Computed values

We ran rev-vdW-DF2 on the reaction N(CH3)2* + HI* → HN(CH3)2* + I* on Mo(110) (remark: this method missed its lab check; probably too high; no saddle, as the path falls straight to the products) and found that its barrier along the proposed path, relative to the separately adsorbed reactants is 0.63 eV.

When MeOH adsorbed on hydroxylated β-Ga2O3(010), with 5.8 terminal OH and 5.8 bridging OH per nm² (coverage 0.73 per nm², intact) is calculated with RPBE-D3//r²SCAN+rVV10 (remark: not checked against measurements), the E$_{ad}$ (negative values indicate attraction to the surface) is -0.85 eV.

We ran transition-state theory on HSE06-D3(BJ)//r²SCAN+rVV10 with a CCSD(T) cluster correction on the etch step (*O)3SiF + PF3(g) → (*O)2SiF2 + *OPF2 (PF3 breaking the Si-O back bond) on hydroxylated (101) face of α-cristobalite (SiO$_2$) bearing 4.9 Q³ silanols per nm² (1.63 nm² cell) (remark: r2SCAN+rVV10 missed its lab check on barriers) and found that its log10 of the forward rate per vacant site (s⁻¹) from the gas at a reactant partial pressure of 1 Torr and 25 °C is -34.3, its log10 of the forward rate per vacant site (s⁻¹) from the gas at a reactant partial pressure of 1 Torr and 250 °C is -19.1, its log10 of the forward rate per vacant site (s⁻¹) from the gas at a reactant partial pressure of 1 Torr and 600 °C is -10.8, its log10 of the forward rate constant (s⁻¹) at 25 °C, starting from the adsorbed reactant is -27.8, its log10 of the forward rate constant (s⁻¹) at 250 °C, starting from the adsorbed reactant is -11.0 and its log10 of the forward rate constant (s⁻¹) at 600 °C, starting from the adsorbed reactant is -2.0.

When hexagonal LiPt (space group P$\bar{6}$m2) ((10-10) top surface, current along [-12-10], single crystal with fully diffuse surfaces) is calculated with r²SCAN + a Boltzmann size-effect model (remark: not checked against measurements; its bulk resistivity comes from a calculation that missed its lab check), the resistivity at 295 K for a film thickness of 5 nm is 7.96 micro-ohm cm, the resistivity at 295 K for a film thickness of 10 nm is 5.96 micro-ohm cm and the resistivity at 295 K for a film thickness of 20 nm is 4.78 micro-ohm cm.

When the F-43m SiGe host with nitrogen incorporated at 1.56% of the germanium lattice positions (3.7×10²⁰ cm⁻³) (ordered alloy, periodic array of neutral dopants, at the undoped r2SCAN lattice, site symmetry 3m, no spin-orbit coupling) is calculated with LAK on r²SCAN geometries (remark: not checked against measurements; one dopant per cell can't show mixed charge states), the number of itinerant carriers in the host bands per dopant is 0.00.

When the reaction [C4H7O]* + Mo(cht)(CO)3 → [C4H7O]Mo(cht)(CO)2* + CO (Mo(cht)(CO)3 = tricarbonyl(cycloheptatriene)molybdenum) at a full inhibitor layer of butanal (bound by butanal → C4H7O* + ½ H2; 5.6 per nm²) on TiN (100), bare (1.78 nm² cell, gas at 10 Pa) is calculated with transition-state theory on rev-vdW-DF2//r²SCAN+rVV10 (remark: not checked against measurements; a spectator ligand has slipped on or left its metal; its electronic state is in doubt; with estimated vibrations), the Arrhenius activation energy at 250 °C, relative to the adsorbed state is 3.24 eV and the log k (base 10, k in s⁻¹) for the surface reaction from the adsorbed state at 250 °C is -20.4.

When the reaction O-SnMe3* + H2O → O-SnMe2(OH)* + CH4 (co-reactant's ligand exchange; following O-H* + SnMe4 → O-SnMe3* + CH4; the grafted Sn is bonded to one O of the surface) on amorphous InGaZnO$_4$ with 6.9 OH groups per square nanometer (1.16 nm² cell) is calculated with rev-vdW-DF2//r²SCAN+rVV10 (remark: r2SCAN+rVV10 missed its lab check on barriers; a lower path may exist; one patch of a glass that a learned potential made), the forward reaction barrier from the adsorbed state is 1.39 eV, the transition-state energy relative to the separated reactants is 0.74 eV, the reverse activation barrier measured from the adsorbed final state is 1.73 eV and the overall energy barrier including desorption (largest rise from any state to a later one) is 1.39 eV.

When the reaction Ru(EtCp)(dmpd)* → Ru(dmpd)* + (EtCp)* on Ru(0001) precovered with 1.3 (EtCp) per nm² (1.59 nm² cell, dmpd: 2,4-dimethylpentadienyl) is calculated with rev-vdW-DF2 (remark: this method missed its lab check on clean surfaces' barriers; DFT didn't follow the whole path; the saddle is mainly another motion than the bond's breaking), the E$_{TS}$ − E$_{IS}$, with the adsorbed reactant as initial state is 1.17 eV.

When HF-mediated Si–Ge bond scission in the SiGe model cluster SiH(OH)$_2$-GeH$_3$ in water (3 further explicit waters, etchant at 1 mol/L, associative path) is calculated with ωB97M-V/SMD//B3LYP-D4 (remark: this method missed its lab check), the reactant-complex free energy at 25 °C, referenced to the free reactants is 18.8 kJ/mol, the ΔG$_{TS1}$ vs. isolated reactants (Si–F bond making plus 2 H transfers, T = 25 °C) is 52.5 kJ/mol, the G(first intermediate, adduct) − G(separated reactants) at 25 °C is 47.8 kJ/mol, the Gibbs free energy change ΔG on going from the separated reactants to the second TS (Si–Ge scission) at 25 °C is 53.5 kJ/mol, the free energy of intermediate 2, with the bond cleaved and a new group on the centre, relative to the isolated reactants at 25 °C is 30.2 kJ/mol and the ΔG$_{PC}$ relative to isolated reactants (T = 25 °C) is -105.6 kJ/mol.

When an unsupported 3.11-nm-thick nanosheet with (111) faces, made of cubic Ir (space group Fm$\bar{3}$m) (14 atomic layers, with 7.8 O atoms/nm² adsorbed in an ordered layer on the top face) is calculated with r2SCAN (remark: this method missed its lab check on elements' work functions), the mean work function φ (upper and lower surfaces) is 5.82 eV.

We ran LAK + Boltzmann transport with a constant mean free path on D022 Al$_3$Hf (r2SCAN structure) (remark: the same calculation in r2SCAN missed its lab check) and found that its Hall carrier concentration n$_H$ at 295 K (from the magnitude of the mean R$_H$) is 2.63 ×10²² cm⁻³ and its μ$_H$(295 K) per nm of mean free path is 1.56 cm2/V·s.

We ran HISS on an O vacancy with added 2 H near the interface of orthorhombic Hf0.5Zr0.5O2(100) on amorphous SiO2 (0.3 Å into the orthorhombic Hf0.5Zr0.5O2 from interface 1) (remark: one site in one model; not checked against measurements) and found that its total detachment energy of 2 H to free atoms at unchanged charge state +2 is 5.02 eV, its total detachment energy of 2 H to free atoms at unchanged charge state 0 is 5.11 eV, its total detachment energy of 2 H to free atoms at unchanged charge state -1 is 4.86 eV, its total detachment energy of 2 H to free atoms at unchanged charge state -2 is 5.04 eV and its binding energy (positive if bound) relative to 2 free H atoms (Fermi level at the CBM of orthorhombic Hf0.5Zr0.5O2) is 5.05 eV.

When H2 adsorbed on bare cubic TaN(100), distorted (1.54 nm² cell) is calculated with rev-vdW-DF2//r²SCAN+rVV10 (remark: not checked against measurements; a structure isn't fully relaxed; its electronic state is in doubt; the ideal slab's distortion is peculiar to this cell), the molecular adsorption energy (negative if bound) is -0.08 eV.

When the reaction MoCl5 → MoCl4* + Cl* at a full inhibitor layer of 1-octanethiol (bound by OctSH + OH* → C8H17S* + H2O; 4.5 per nm²), less one molecule per cell, on amorphous Al$_2$O$_3$ surface bearing 7.2 OH groups per nm² (1.11 nm² cell) is calculated with rev-vdW-DF2//r²SCAN+rVV10 (remark: not checked against measurements; from a constrained structure, not a true saddle; one patch of a glass that a learned potential made; the slab has a lower form), the transition-state energy relative to the separated reactants is 0.26 eV, the transition-state energy relative to the adsorbed state is 1.38 eV and the inhibitor-induced shift in transition-state energy (inhibited minus uninhibited surface, each at its best site) is 1.67 eV.

We ran LDA on r²SCAN geometries on the (111) coherent twin boundary in cubic Cu$_3$Pt (space group Pm$\bar{3}$m) (remark: not checked against measurements) and found that its fault energy per unit area is 19.7 mJ/m².

We ran ωB97X-D3(BJ) on gaseous Si(OH)⁺ (singlet, cation of: hydroxosilicon) and found that its Hirshfeld charge on Si is 0.92 e and its sum of Hirshfeld atomic charges over the OH ligand is 0.08 e.

We ran B2GP-PLYP-D3(BJ)//ωB97X-D3(BJ) on the gas-phase dissociative ionization e⁻ + Ti(CF3)(OMe)3 → Ti(OMe)3 + CF3⁺ + 2 e⁻ (remark: not checked against measurements) and found that its thermochemical threshold E$_{th}$(0 K) is 11.77 eV.

We ran r2SCAN on Cr on Si's site in NiSi (space group Pnma) and found that its relaxation volume in a 192-site supercell is 2.7 Å³, its shortest defect–Ni distance is 2.41 Å, its displacement of the Cr defect atom from its site center is 0.27 Å, its Bader charge of the Cr defect atom is 0.84 e and its local magnetic moment of the Cr defect atom, positive when parallel to the cell's total moment is 3.34 Bohr magnetons.

We ran transition-state theory on HSE06-D3(BJ)//r²SCAN+rVV10 on the reaction O-H* + Hf(MeCp)2Me2 → O-Hf(MeCp)2Me* + CH4 (Hf(MeCp)2Me2 = dimethylbis(methylcyclopentadienyl)hafnium) at a full inhibitor layer of aniline (bound by aniline + OH* → C6H6N* + H2O; 4.2 per nm²) on amorphous HfO$_2$ surface bearing 6.7 OH groups per nm² (1.19 nm² cell, gas at 10 Pa) (remark: not checked against measurements; crowded by its periodic images; from a constrained structure, not a true saddle; one patch of a glass that a learned potential made; with estimated vibrations) and found that its log k (base 10, k in s⁻¹) for the surface reaction from the adsorbed state at 250 °C is -38.4.

When a Ga atom (bonded to 4 O; 3.25 Å from the defect) at an O vacancy holding one H (charge -1; as H on metal; the missing O was bonded to 1 Ga and 2 Zn; nearest metals Zn at 1.6 Å, Ga at 1.6 Å, Zn at 2.2 Å, Zn at 2.6 Å and In at 3.3 Å) in amorphous In-Ga-Zn-O (In:Ga:Zn = 2:1:1) is calculated with r2SCAN (remark: not checked against measurements; a learned potential made the glass; the structure isn't a minimum in HSE06; it may ionize in a larger cell; metals trap two of the electrons, and in HSE06 such forms are almost never as stable as charge +1; without the cell's charged background, about 0.2 eV higher per unit of positive charge; with the core hole its sign may differ), the Ga 1s binding energy shift in the initial-state approximation, relative to the Ga mean in the pristine film is -0.18 eV and the ΔE$_B$(Ga 1s, initial state) with respect to the same site in the defect-free cell is 0.06 eV.

We ran r²SCAN + T-matrix and Boltzmann transport on a Fe$_\text{Al}$ center in w-AlN (neutral, 5 unpaired electrons, 1e20 defects/cm³) (remark: this method missed its lab check; leaves out scattering by the defect's spin or reorientation) and found that its mean phonon-defect scattering rate τ⁻¹ at 2 THz from the force-constant perturbation V$_K$ alone is 0.069 ns⁻¹, its mean phonon-defect scattering rate τ⁻¹ at 3 THz from the force-constant perturbation V$_K$ alone is 0.33 ns⁻¹, its mean phonon-defect scattering rate τ⁻¹ at 4 THz from the force-constant perturbation V$_K$ alone is 0.99 ns⁻¹, its mean phonon-defect scattering rate τ⁻¹ at 6 THz from the force-constant perturbation V$_K$ alone is 5.9 ns⁻¹, its mean phonon-defect scattering rate τ⁻¹ at 8 THz from the force-constant perturbation V$_K$ alone is 27 ns⁻¹ and its mean phonon-defect scattering rate τ⁻¹ at 12 THz from the force-constant perturbation V$_K$ alone is 20 ns⁻¹.

When an O atom (bonded to 3 In; to 4 In without the defect; 3.79 Å from the defect) at interstitial H (charge -1; as a hydroxyl; nearest metals Ga at 2.4 Å, Zn at 2.5 Å, Zn at 2.5 Å, In at 2.5 Å and Zn at 2.6 Å) in amorphous In-Ga-Zn-O (In:Ga:Zn = 2:1:3) is calculated with LAK on r²SCAN geometries (remark: such values missed their lab check; a learned potential made the glass; it may ionize in a larger cell; metals trap two of the electrons, and in HSE06 such forms are almost never as stable as charge +1; includes a lasting rearrangement of the glass), the ¹⁷O quadrupolar coupling constant C_Q is 3.29 MHz.

We ran r²SCAN-D4//ωB97X-D3(BJ) on the gas-phase dissociation AlMe2 → AlMe + CH3 (remark: not checked against measurements) and found that its bond strength (BDE, 0 K) is 2.00 eV.

When pseudomorphic Os on Hf(0001) (1 monolayer) is calculated with r²SCAN+rVV10 (remark: the slab's magnetism may be an artefact), the work function is 4.27 eV, the d$_{min}$(first layer–Hf_sub) is 2.57 Å, the abs(m$_s$) per atom in the topmost layer, Hirshfeld partitioning is 0.04 Bohr magnetons and the d-band center (ε$_d$) of the topmost layer relative to E$_F$ is -0.92 eV.

When Si–N bond cleavage by aqueous H$_2$PO$_4$⁻ in the silicon nitride cluster model Si(OH)$_3$-NH$_2$ (3 further explicit waters, etchant at 1 mol/L, associative path) is calculated with r²SCAN-D4/SMD//B3LYP-D4 (remark: this method missed its lab check; the change with temperature is unreliable; ωB97M-V's Si-N barriers are far below those from measured etch rates), the lg(k/s⁻¹) per bond from Eyring theory at 80 °C and c(etchant) = 1 mol/L is 8.7 and the lg(k/s⁻¹) per bond from Eyring theory at 160 °C and c(etchant) = 1 mol/L is 8.6.

When the gas-phase dissociative ionization e⁻ + Si(tBu)Cl2 → Si(tBu)Cl + Cl⁺ + 2 e⁻ is calculated with PBE0-D3(BJ)//ωB97X-D3(BJ) (remark: not checked against measurements), the thermochemical threshold E$_{th}$(0 K) is 16.58 eV.

When gaseous AlMe3(NCMe)⁻ (doublet, anion of: (acetonitrile)trimethylaluminium) is calculated with ωB97X-D3(BJ), the vibrational zero-point energy is 4.098 eV.

We ran r2SCAN on monoclinic (P21/c) Hf0.5Zr0.5O2 with Ga on 12.5% of the cation sites and Nb on 12.5% of the cation sites (stress-free, one quasi-random Hf12Zr12Ga4Nb4O64 cell) and found that its direction-averaged clamped-strain static permittivity is 20.9, its smallest principal component of the clamped static dielectric tensor is 17.3, its intermediate principal component of the static permittivity tensor (clamped) is 21.6 and its highest principal component of the static clamped-strain permittivity is 23.8.

We ran r²SCAN + defect scattering theory on off-center O_Co in cubic CoSi (space group P2$_1$3) (remark: not checked against measurements; only the initial slope, as a whole at.% may add far less; may not be converged with the cell's size; it's magnetic in only some functionals) and found that its residual resistivity increase per at.% of defects, dilute limit is 1020 μΩ cm per at.%.

When the gas-phase oxidative addition MoCp(CO)(NO) + CH4 → MoH(CH3)Cp(CO)(NO) is calculated with ωB97M-V//ωB97X-D3(BJ) (ωB97X-V for some structures) (remark: this method missed its lab check on activation energies), the enthalpy of the singlet transition state for step 2 of 2 relative to the separated reactants at 298 K is -2.9 kJ/mol.

We ran ωB97M(2)//PBE0-D3(BJ) on the gas-phase reaction SiH2(NMe2)2 + NH3 → SiH2(NH2)(NMe2) + HNMe2 (remark: not checked against measurements; the barrier from the reactants' complex may be much higher) and found that its one-step activation enthalpy at 298 K relative to the separated reactants is 106.4 kJ/mol.

When NbSi2 (space group P6222) (0.2 at.% excess Si) is calculated with RPBE + transition-state theory with r²SCAN vibrations (remark: the same calculation in r2SCAN missed its lab check on diffusion in compounds; a lower path may exist), the local Arrhenius slope −k$_B$ ∂ln D/∂(1/T) at 300 °C for net-transport, non-tracer D of Si within the basal plane is 2.68 eV, the log10 of the mass-transport (not tracer) diffusion coefficient of Si in cm²/s at 100 °C in the basal plane is -38.0, the log10 of the mass-transport (not tracer) diffusion coefficient of Si in cm²/s at 300 °C in the basal plane is -25.3 and the log10 of the mass-transport (not tracer) diffusion coefficient of Si in cm²/s at 400 °C in the basal plane is -21.8.